According to DFT-r2SCAN, Rb2HgSn (Cmcm, no. 63) has a net magnetic moment μ of 0.0 μB/atom.
According to DFT-r2SCAN, MnFe6Si (Cmmm, no. 65) has a largest site-resolved magnetic moment of 3.74 Bohr magnetons, a μ_0M of 1.24 T, a Fermi-level spin polarization magnitude of 40 % and an energy gain of the FM state over the most stable alternative spin configuration of -19 meV per magnetic atom.
At the DFT-r2SCAN level, YSbSe (P4/nmm) shows a shear modulus of 41 GPa and a Young's modulus of elasticity of 103 GPa.
At the r2SCAN+rVV10 level, Gd2SnO5 (P21/c) shows a mass density of 8.39 g/cm^3, a formation energy ΔE_cp relative to the most competing phases of 60 meV per atom and a cohesive energy of 6.38 eV per atom.